DFT results

Q: What does MACE-MPA-0 (machine-learned potential) give for tetragonal W2Zr3 (I4/mmm) (-1.6% [001] uniaxial strain)?
A: The energy relative to the unstrained structure is 1.534 meV atom⁻¹ and the uniaxial stress σ (positive in tension) is -1.469 GPa.

Task: estimate the DFT-PBEsol result for tetragonal As2Mg4N (I4/mmm) (remark: without LO-TO splitting).
Answer: highest-frequency Γ mode without LO–TO splitting 608 1/cm

Task: estimate the BEEF-vdW result for tetragonal BrCl4Cs2IRh (I4mm).
Answer: electronic DOS in a window of about ±0.2 eV centered on the Fermi energy 0.896 states/eV per atom, degree of spin polarisation around E_F -68.92 % and maximum spin magnetic moment on a single atom 0.452 μ_B

Task: estimate the optPBE-vdW result for monoclinic Br8C10N2 (P2_1/c) (under 2 GPa pressure).
Answer: calculated band gap 2.10 eV